Computed values

hexagonal Sc2MgC2 in #187, +1% biaxial strain parallel to (0001) by MACE-MPA-0 (machine-learned potential) → energy relative to the unstrained cell 2.052 meV/atom, mean in-plane stress, positive in tension 2.160 GPa
Pb2ZrTiO6 in P4mm, -0.75% uniaxial strain along [100] by DFT-PBEsol → energy relative to the unstrained cell 0.376 meV/atom, uniaxial stress, positive in tension -1.177 GPa
rhombohedral Al2PAs in #160, +2.25% biaxial strain parallel to (11-20) by SevenNet-0+D3(BJ) (machine-learned potential) → energy relative to the unstrained cell 10.16 meV/atom, mean in-plane stress, positive in tension 3.378 GPa
cubic TiBaO3 in #221, -0.5% [110] uniaxial strain by PET-OMAD-S (machine-learned potential) → energy relative to the unstrained cell 0.272 meV/atom, uniaxial stress, positive in tension -1.401 GPa
tetragonal Pd2EuGe2 in #129, +1.5% (110) biaxial strain, out-of-plane dimension fixed by PET-OMat-S (machine-learned potential) → energy relative to the unstrained cell 5.421 meV/atom, mean in-plane stress, positive in tension 2.841 GPa
monoclinic NiFeMn in #8, +1.5% uniaxial deformation along [010], cell otherwise fixed by SevenNet-0 (machine-learned potential) → energy relative to the unstrained cell 3.473 meV/atom, uniaxial stress, positive in tension 6.561 GPa
orthorhombic Ti2HfBa3O9 in #38, +2% uniaxial deformation along [001], cell otherwise fixed by DFT-PBE → energy relative to the unstrained cell 2.707 meV/atom, uniaxial stress, positive in tension 3.365 GPa
SnCsIBr2 perovskite in #123, -2% [110] uniaxial strain by DFT-PBEsol → energy relative to the unstrained cell 1.178 meV/atom, uniaxial stress, positive in tension -0.422 GPa
orthorhombic MoW3Si8 in #65, +0.5% biaxial strain parallel to (100) by DFT-PBE → energy relative to the unstrained cell 1.115 meV/atom, mean in-plane stress, positive in tension 2.700 GPa
Zr3Co8Al in R3m, -3.6% uniaxial strain along [0001] by CHGNet 0.3.0 (machine-learned potential) → energy relative to the unstrained cell 6.465 meV/atom, uniaxial stress, positive in tension -4.439 GPa
trigonal Cd3S2Se in #156, +2% uniaxial deformation along [0001], cell otherwise fixed by MACE-MPA-0 (machine-learned potential) → energy relative to the unstrained cell 2.552 meV/atom, uniaxial stress, positive in tension 1.483 GPa
CrO3 in Ama2, +1.6% biaxial strain in the (010) plane, other dimensions held by PBE+D3(BJ) → energy relative to the unstrained cell 0.923 meV/atom, mean in-plane stress, positive in tension 1.018 GPa
trigonal W2SeTe3 in #156, +3.6% (0001) biaxial strain, out-of-plane dimension fixed by DFT (LDA) → energy relative to the unstrained cell 32.70 meV/atom, mean in-plane stress, positive in tension 6.043 GPa
trigonal Ge3Si in #156, -2.25% biaxial strain parallel to (0001) by PET-OMat-S (machine-learned potential) → energy relative to the unstrained cell 12.19 meV/atom, mean in-plane stress, positive in tension -3.926 GPa
Mg3Zn5O8 in Pm, +2% uniaxial strain along [001], other dimensions held by MACE-MPA-0 (machine-learned potential) → energy relative to the unstrained cell 2.664 meV/atom, uniaxial stress, positive in tension 3.408 GPa
tetragonal Bi2AlTlHf in #115, -1.6% biaxial strain parallel to (100) by PET-OMAD-S (machine-learned potential) → energy relative to the unstrained cell 3.012 meV/atom, mean in-plane stress, positive in tension -1.017 GPa